First-principles data

Compound, Case, Theory, Cutoff frequency for 50% of the phonon heat transport [cm-1], Cutoff frequency for 90% of the phonon heat transport [cm-1]
alpha-Zr2N2S, at 300 K, r2SCAN, 114, 228